[r2SCAN shifted to the HSE06 gap] cadmium tetrahydroborate [P4₂nm]: long-wavelength refractive index = 1.70, high-frequency dielectric constant = 2.90, n at 589 nm = 1.73, birefringence in the long-wavelength limit = 0.016, birefringence at 589 nm = 0.018, νd = 35
[r²SCAN] Ba₂Zn₂In [Immm]: width of the hyperbolic frequency range = 0.00 eV, average imaginary part of the interband relative permittivity (800–2500 nm) = 27
[r²SCAN] Pd4Ga3Si [R3]: unscreened intraband plasma energy = 4.63 eV, energy of the lowest plasmon mode = 17.43 eV, solar absorptance αs (opaque) = 45 %, VLT (10 nm film) = 17 %, width of the hyperbolic frequency range = 0.00 eV, average imaginary part of the interband relative permittivity (800–2500 nm) = 19
[r²SCAN] CeAuO [P4/nmm]: density of states at the Fermi energy including spin-orbit interaction = 0.66 per eV per atom